DFT results

[r2SCAN+rVV10] wurtzite GaN with Li on 4.17% of the cation sites and Ta on 4.17% of the cation sites, stress-free, one quasi-random Ga44Li2Ta2N48 cell, single domain: frozen-ion piezoelectric stress coefficient e33 = -0.88 C m⁻², e33 − e33^(0), with e33^(0) the clamped-ion term = 1.75 C m⁻², frozen-ion elastic constant C33 = 446 GPa
[r2SCAN+rVV10] wurtzite GaN with Ca on 25% of the cation sites and Nb on 12.5% of the cation sites, stress-free, one quasi-random Ga30Ca12Nb6N48 cell, single domain (remark: functionals disagree widely): frozen-ion piezoelectric stress coefficient e33 = -0.79 C m⁻², e33 − e33^(0), with e33^(0) the clamped-ion term = 1.06 C m⁻²